First-principles data

crystal & space group & method & remark & energy relative to the I4/mmm order [meV/atom] \\
\hline
orthorhombic Pb₂CdSnTe₄ & Cccm & BEEF-vdW & doubtful: it includes the strain energy of another functional's geometry & -8.813 \\